{"formula": "cubic Y2O3", "sg": "Ia-3", "case": "Sn on Y's site, on the Y site with 6 O neighbours at a mean 2.28 Å, net spin 1 μB at charge 0 and 0 μB at charge -1", "xc": "DD-r²SCAN", "remark": "one charge is never the lowest (negative U); the host also self-traps holes; such values missed their lab check", "emission FWHM at 0 K for hole capture in charge state -1 [eV]": 0.57}
{"formula": "monoclinic Ga2O3", "case": "lithium–titanium defect pair (LiGa–TiGa), charge 0, spin 1/2, on the Ga site with 4 O at a mean 1.84 Å and the Ga site with 6 O at a mean 2.00 Å, about C1 symmetry, nucleus: Ga with 4 O at 1.83 to 1.86 Å, 3.31 Å from the atom with the most spin", "xc": "r²SCAN on HSE06 geometries", "remark": "the sign means little, as η is near 1", "⁶⁹Ga quadrupole coupling constant [MHz]": 15.8}
{"formula": "zinc-blende ZnS", "sg": "No. 216", "case": "substitutional lead on the zinc site (PbZn), μ_tot(q = +1) = 1 μB, μ_tot(q = 0) = 0 μB", "xc": "HISS", "remark": "such values missed their lab check", "energy released on relaxing charge state +1 from the equilibrium geometry of charge state 0 to its own [eV]": 0.46, "Huang–Rhys S of the final charge state +1 after a vertical transition at the geometry of charge state 0": 14, "effective vibrational energy ħΩ of the charge +1 state along the +1/0 configuration coordinate [meV]": 32, "energy released on relaxing charge state 0 from the equilibrium geometry of charge state +1 to its own [eV]": 0.52, "Huang–Rhys S of the final charge state 0 after a vertical transition at the geometry of charge state +1": 16, "effective vibrational energy ħΩ of the charge 0 state along the +1/0 configuration coordinate [meV]": 32}
{"formula": "H-terminated 4H-SiC(0001) (one H per top Si) with 1.0 H per nm² replaced by I", "case": "reaction H(surface) + HI(g) → I(surface) + H2(g), 0.98 nm^2 surface supercell", "xc": "HSE06//r²SCAN+rVV10", "remark": "r2SCAN+rVV10 missed its lab check on metals; on the hexagonally stacked one of this polytype's two terraces", "mean differential reaction energy over the range from zero to this coverage [eV]": -0.55}
{"formula": "Cl-terminated Si(100)-(2×1) (one Cl per dimer atom)", "case": "one impact of a neutral 25 eV Xe atom, normal incidence at 0 K, aimed 0.1 Å off the highest Si, the path missing an Cl 1.9 Å above the top by 0.75 Å and a top-level Si by 0.10 Å", "xc": "r²SCAN molecular dynamics", "remark": "not checked against measurements; one trajectory, not a mean", "number of original slab bonds still broken between the remaining atoms after relaxation": 2, "number of new slab bonds among the atoms that stay, after relaxing": 2}
{"formula": "interstitial H near the Ge(001)/Al2O3 interface", "case": "0.5 Å into the amorphous Al2O3 from interface 2, the lower (001) face of Ge against Al2O3, bonded to 1 O at charge +1, bonded to 1 O at charge -1, Fermi level at the VBM of Ge, against H2 molecules", "xc": "r²SCAN", "remark": "one site in one model; the H stays a proton, with its electrons on the stack's own atoms; not converged with the cell's size; not checked against measurements", "defect formation energy in charge state -1 [eV]": 0.24}
{"formula": "TiB2", "sg": "P6/mmm", "case": "In migration by the vacancy mechanism, on Ti's site, paired with a vacancy of Ti", "xc": "RPBE on r²SCAN geometries", "remark": "the same calculation in r2SCAN missed its lab check; may not be converged with the cell's size", "activation energy of diffusion at a fixed vacancy concentration [eV]": 5.19}
{"formula": "wurtzite ZnO", "sg": "P63mc", "case": "Ga on Zn's site next to a vacancy of O, net spin 0 μB at charge +3 and 1 μB at charge +2, in a metastable form at charge +3", "xc": "HISS", "remark": "one charge is never the lowest (negative U); the pair isn't bound at some charges; from an extrapolated curve; such barriers missed their lab check, and real ones can be far lower", "classical electron-capture energy barrier from the crossing of the configuration-coordinate curves, initial charge +3 [eV]": 0.04, "nonradiative electron capture barrier in the Marcus approximation, charge state +3 before capture [eV]": 0.02, "hole capture barrier from Marcus theory (initial charge state +2) [eV]": 0.02}
{"formula": "zinc-blende AlAs", "sg": "F-43m", "case": "Be on Al's site next to Si on Al's site, charge 0, Cs symmetry", "xc": "PBEsol at r²SCAN's lattice", "average distance between the defect Be and its 4 neighbouring As atoms in a supercell of 64 lattice sites sampled at a single k-point [angstrom]": 2.295, "average distance between the defect Si and its 4 neighbouring As atoms in a supercell of 64 lattice sites sampled at a single k-point [angstrom]": 2.406}
{"formula": "polar orthorhombic (Pca21) ZrO2 with Ce on 6.25% of the cation sites", "case": "(111)-oriented film at +1% biaxial strain, single Zr30Ce2O64 special quasirandom structure, lowest unconstrained polarization-switching path found for 32 formula units", "xc": "HSE06 on r²SCAN+rVV10 geometries", "calculated electronic band gap (at the transition state) [eV]": 4.09}
{"formula": "SiH3SiHSiH3 on Si-terminated CoSi2(111) with 0.7 iPr-DAD nm⁻² preadsorbed", "case": "1.49 nm² cell, iPr-dad: 1,4-diisopropyl-1,4-diazabutadiene", "xc": "rev-vdW-DF2", "remark": "a pose with a barely broken bond is lower; an adsorbed state may be short-lived", "total net Bader charge summed over the adsorbate atoms [e]": -0.09, "adsorption-induced work function change [eV]": 0.26, "highest adsorbate normal-mode frequency (harmonic approximation) [1/cm]": 2131}
{"formula": "the reaction CH3C(CH2)CH3* → CH3C(CH2)CH2* + H* on Al/Cu-terminated η2-CuAl(001) (axes b < c < a)", "xc": "optB88-vdW//rev-vdW-DF2", "remark": "not checked against measurements", "reaction energy relative to isolated adsorbed species, without coadsorbate interactions [eV]": -0.06}
{"formula": "co-substituted orthorhombic HfO2 (space group Pbcn, No. 60) with cation-site occupancies of 12.5% Y and 6.25% Ti and 3.12% of the O sublattice unoccupied to balance the charge", "case": "σ = 0, single SQS configuration, Hf26Y4Ti2O62", "xc": "r²SCAN+rVV10", "remark": "not checked against measurements; the polar phase is strongly distorted", "ΔE relative to the polar Pca2_1 phase [meV per formula unit]": 117.1}
{"formula": "α-Al2O3", "sg": "No. 167", "case": "zinc–zinc defect pair (ZnAl–ZnAl), charge +1, spin 3/2, about C1 symmetry, nucleus: Zn with 6 O at 1.92 to 2.08 Å, part of the defect, 1.99 Å from the atom with the most spin", "xc": "r²SCAN on HSE06 geometries", "remark": "the ground state is unsure; the isotropic part lacks core polarization", "isotropic part of the zinc-67 hyperfine coupling [MHz]": -26.2, "⁶⁷Zn dipolar hyperfine coupling T (A∥ = a_iso + 2T) [MHz]": -3.46}
{"formula": "amorphous GeS2", "case": "reaction S-S + HBr → S-Br + H-S of one molecule with one S-S bond, at one 2.06 Å bond picked for a low product, with the attacked S bonded to 1 S and 1 Ge, and the leaving S to 1 S and 1 Ge at an angle of 114° to the bond", "xc": "r²SCAN on r²SCAN+rVV10 geometries", "remark": "barely checked against measurements; a learned potential made the glass; probably about 0.2 eV too low, to judge by coupled cluster on molecules", "ETS (vs. free gas + empty glass) [eV]": 1.56, "E_act with respect to the molecule's most favorable state next to the bond [eV]": 1.80}
{"formula": "amorphous Al2O3 on amorphous InGaZn4O7", "case": "In atom (bonded to 6 O at 2.12 to 2.47 Å; bonded to the added O; 0.5 Å into the amorphous InGaZn4O7 from the interface) at interstitial O (charge -2; 0.3 Å into the amorphous Al2O3 from the interface) in a stack", "xc": "r²SCAN ΔSCF on HSE06 geometries", "remark": "atoms' shifts narrowly missed their lab check; one small model of the interface; includes a wider rearrangement of the stack; atoms move off their sites", "In 3d core-electron binding energy shift (ΔCEBE), zeroed at the interior average of the amorphous InGaZn4O7 film without the defect [eV]": 0.16}
{"formula": "a free-standing (100) film of 6 cation layers cut from polar orthorhombic (Pca21) ZrO2", "case": "polar axis c, 1×2 cell, bare, doped with 2 Ga for Zr and 1 O vacancy per 51 Å² cell, dopants in the second cation layer", "xc": "one-shot HSE06 on r²SCAN+rVV10 orbitals and geometries", "remark": "not checked against measurements; includes the doped film's leaving its phase", "E_sol per Ga (β-Ga2O3 → monoclinic ZrO2) [eV per Ga]": 0.263}
{"formula": "a single H adatom on bare NiSi(010), in the setting Pnma, whose b is the shortest axis", "xc": "r²SCAN+rVV10", "remark": "this method missed its lab check on barriers; probably depends on the cell's size; the thin slab distorts; the surface is metastable, as it has a lower form", "activation energy for adatom hopping along the easiest direction [eV]": 0.734, "hopping diffusion barrier along the second easiest direction [eV]": 0.763}
{"formula": "extra H₂O molecule, whole or dissociated into two OH groups, in amorphous In-Ga oxide (In:Ga = 1:5)", "case": "mean of sites beside voids, Fermi energy at the conduction band bottom, against gas-phase H₂O", "xc": "r²SCAN", "remark": "a learned potential made the glass; not checked against measurements, and a related check on crystals missed; without dispersion", "formation enthalpy, charge 0, dissociated into two hydroxyls [eV]": -1.04, "energy of formation, q = 0, as an intact molecule [eV]": -0.63}
{"formula": "non-crystalline In–Ga–Zn oxide with [In]:[Ga]:[Zn] = 1:3:6", "case": "Zn atom (bonded to 4 O; 3.18 Å from the defect) at an O vacancy (charge +2; the missing O was bonded to 1 Ga and 3 Zn; nearest metals Zn at 2.0 Å, Zn at 2.0 Å, Ga at 2.2 Å, Zn at 2.8 Å and Ga at 3.0 Å)", "xc": "r²SCAN", "remark": "not checked against measurements; a learned potential made the glass; includes a lasting rearrangement of the glass; without the cell's charged background, about 0.2 eV higher per unit of positive charge; with the core hole its sign may differ", "Zn 1s binding energy shift in the initial-state approximation, relative to the Zn mean in the pristine film [eV]": -0.07, "defect-induced initial-state shift in the Zn 1s binding energy of the same atom [eV]": 0.19}
{"formula": "RhCl3 + GeH4 → RhHCl2 + GeH3Cl (gas-phase ligand exchange)", "xc": "ωB97M-V//ωB97X-D3(BJ)", "Eckart tunnelling correction κ (triplet path, highest transition state, 100 °C)": 1, "Eckart tunnelling correction κ (triplet path, highest transition state, 200 °C)": 1, "Eckart tunnelling correction κ (triplet path, highest transition state, 300 °C)": 1, "Eckart tunnelling correction κ (triplet path, highest transition state, 400 °C)": 1}
{"formula": "RuO2", "sg": "No. 136", "case": "fluorine interstitial migration, highest TS for [001] diffusion, F coordination: 2 Ru + 6 O", "xc": "r²SCAN", "remark": "run without spin, though r2SCAN would give the crystal moments", "vibrational quantum of F for the lower of two modes orthogonal to the reaction coordinate (rigid host) [meV]": 48, "vibrational quantum of F for the higher of two modes orthogonal to the reaction coordinate (rigid host) [meV]": 73}
{"formula": "InGaZnO4 (amorphous, 6.9 surface OH per nm²)", "case": "surface Ga atom (bonded to 3 O, and to N of the adsorbate; 1.1 Å below the adsorbate-free surface's top heavy atom) beside the adsorbed product of the step O-Hf(NEtMe)3* + H2O → O-Hf(NEtMe)2(OH)* + HNEtMe (earlier: Hf(NEtMe)4 binds at O-H and loses NEtMe as HNEtMe), θ = 0.86 nm⁻²", "xc": "r²SCAN on r²SCAN+rVV10 geometries", "remark": "one small patch, and a learned potential made the glass; the surface is metastable, as it has a lower form; the product may have lower forms", "Bader atomic charge q(Ga) in the electronic ground state [e]": 1.83, "atoms-in-molecules (AIM) charge on Ga with the core vacancy present and its charge counted [e]": 2.19}
{"formula": "H at an O vacancy near the interface of HfO2/SiO2 on Si(001) (structural model 2)", "case": "0.8 Å from the upper (001) face of Si, interface 1, into amorphous SiO2", "xc": "HISS", "remark": "one site in one model; a metastable level in HSE06; the passivant doesn't stay bonded at the defect; includes a wider rearrangement of the stack; its depth differs with its charge; the same calculation in HSE06 missed its lab check", "Fermi energy relative to the Si VBM at which charge states 0 and -1 are equally stable [eV]": 0.60}